Simulation summary

Q: What does r2SCAN give for oxygen vacancy near the a-SiO₂/a-InGaZnO₄ interface (model 2) (d = 0.4 Å from interface 1 into a-SiO₂, first shell 2 In / 1 Si) (remark: one site in one model; includes a wider rearrangement of the stack; the same calculation in HSE06 missed its lab check)?
A: The defect level (+2/0) above E_V of a-InGaZnO₄ is 0.74 eV.